Relaxed structures from a DFT study of atomic Al adsorbed on Mo(110) precovered with 14.3 Al per nm²

They can include metastable forms and reference structures, such as a clean host or a free molecule. Learned potentials proposed many of the starting structures, and made any amorphous part.

A slab (Al17Mo64), relaxed in rev-vdW-DF2 with the first 32 atoms held:
81
Lattice="10.9074 0 0 -3.6358 10.2836 0 0 0 25" pbc="T T F"
Mo 0 0 6
Mo 2.727 0 6
Mo 5.454 0 6
Mo 8.181 0 6
Mo -0.909 2.571 6
Mo 1.818 2.571 6
Mo 4.545 2.571 6
Mo 7.272 2.571 6
Mo -1.818 5.142 6
Mo 0.909 5.142 6
Mo 3.636 5.142 6
Mo 6.363 5.142 6
Mo -2.727 7.713 6
Mo 0 7.713 6
Mo 2.727 7.713 6
Mo 5.454 7.713 6
Mo 0.909 1.285 8.226
Mo 3.636 1.285 8.226
Mo 6.363 1.285 8.226
Mo 9.089 1.285 8.226
Mo 0 3.856 8.226
Mo 2.727 3.856 8.226
Mo 5.454 3.856 8.226
Mo 8.181 3.856 8.226
Mo -0.909 6.427 8.226
Mo 1.818 6.427 8.226
Mo 4.545 6.427 8.226
Mo 7.272 6.427 8.226
Mo -1.818 8.998 8.226
Mo 0.909 8.998 8.226
Mo 3.636 8.998 8.226
Mo 6.363 8.998 8.226
Mo 2.725 0.001 10.432
Mo 10.902 0.01 10.432
Mo 1.807 2.573 10.433
Mo 7.257 2.576 10.447
Mo 9.983 2.582 10.434
Mo 9.08 5.154 10.447
Mo 4.538 2.573 10.455
Mo 0.91 5.145 10.451
Mo 3.64 5.143 10.479
Mo 6.353 5.148 10.475
Mo 0.006 7.707 10.452
Mo 2.741 7.703 10.483
Mo 5.454 7.708 10.479
Mo 8.176 7.718 10.455
Mo 1.825 10.28 10.452
Mo 4.542 10.281 10.451
Mo 0.901 1.291 12.648
Mo 3.623 1.272 12.628
Mo 9.071 1.318 12.628
Mo 2.694 3.845 12.65
Mo -0.037 3.864 12.628
Mo 8.138 3.886 12.65
Mo -1.81 9.015 12.628
Mo 0.92 8.991 12.648
Mo 6.359 1.254 12.658
Mo 5.44 3.81 12.705
Mo -0.88 6.441 12.658
Mo 1.847 6.416 12.705
Mo 7.311 6.456 12.705
Mo 3.656 8.975 12.705
Mo 6.363 9.034 12.65
Mo 4.597 6.391 12.809
Al 7.594 2.428 14.847
Al 1.138 4.803 14.846
Al -1.575 4.886 14.847
Al -0.484 9.983 14.85
Al 4.941 10.181 14.846
Al 4.907 2.123 14.901
Al -0.555 2.321 14.859
Al 2.198 2.263 14.882
Al 3.845 4.616 14.926
Al 6.574 4.993 14.907
Al 0.51 7.442 14.901
Al -2.184 7.521 14.901
Al 6.019 7.691 14.926
Al 2.243 9.894 14.901
Al -3.219 10.029 14.882
Al 3.232 7.355 15.021
Al 4.923 6.16 16.71

A slab (Al16Mo64), relaxed in rev-vdW-DF2 with the first 32 atoms held:
80
Lattice="10.9074 0 0 -3.6358 10.2836 0 0 0 25" pbc="T T F"
Mo 0 0 6
Mo 2.727 0 6
Mo 5.454 0 6
Mo 8.181 0 6
Mo -0.909 2.571 6
Mo 1.818 2.571 6
Mo 4.545 2.571 6
Mo 7.272 2.571 6
Mo -1.818 5.142 6
Mo 0.909 5.142 6
Mo 3.636 5.142 6
Mo 6.363 5.142 6
Mo -2.727 7.713 6
Mo 0 7.713 6
Mo 2.727 7.713 6
Mo 5.454 7.713 6
Mo 0.909 1.285 8.226
Mo 3.636 1.285 8.226
Mo 6.363 1.285 8.226
Mo 9.089 1.285 8.226
Mo 0 3.856 8.226
Mo 2.727 3.856 8.226
Mo 5.454 3.856 8.226
Mo 8.181 3.856 8.226
Mo -0.909 6.427 8.226
Mo 1.818 6.427 8.226
Mo 4.545 6.427 8.226
Mo 7.272 6.427 8.226
Mo -1.818 8.998 8.226
Mo 0.909 8.998 8.226
Mo 3.636 8.998 8.226
Mo 6.363 8.998 8.226
Mo 2.724 0.002 10.453
Mo 5.451 0.003 10.454
Mo 8.178 0.002 10.454
Mo 10.904 0.002 10.454
Mo 1.815 2.573 10.454
Mo 4.542 2.574 10.454
Mo 7.268 2.573 10.454
Mo 9.995 2.573 10.454
Mo 0.906 5.144 10.453
Mo 3.633 5.145 10.454
Mo 6.36 5.144 10.453
Mo 9.086 5.144 10.454
Mo -0.004 7.715 10.454
Mo 2.723 7.715 10.455
Mo 5.45 7.714 10.454
Mo 8.177 7.714 10.454
Mo 0.908 1.286 12.668
Mo 3.635 1.288 12.669
Mo 6.361 1.287 12.67
Mo 9.089 1.287 12.669
Mo -0.001 3.857 12.669
Mo 2.726 3.857 12.669
Mo 5.452 3.857 12.669
Mo 8.18 3.857 12.669
Mo -0.911 6.428 12.669
Mo 1.816 6.429 12.669
Mo 4.543 6.428 12.668
Mo 7.271 6.429 12.669
Mo -1.821 8.998 12.669
Mo 0.907 9 12.67
Mo 3.634 8.999 12.669
Mo 6.361 8.999 12.669
Al -0.484 2.27 14.898
Al 2.244 2.272 14.897
Al 4.97 2.271 14.9
Al 7.698 2.272 14.898
Al -1.393 4.84 14.898
Al 1.334 4.842 14.896
Al 4.06 4.84 14.898
Al 6.788 4.842 14.897
Al -2.302 7.412 14.9
Al 0.426 7.414 14.898
Al 3.152 7.412 14.898
Al 5.88 7.414 14.898
Al -3.212 9.981 14.897
Al -0.486 9.984 14.895
Al 2.242 9.982 14.898
Al 4.97 9.983 14.896
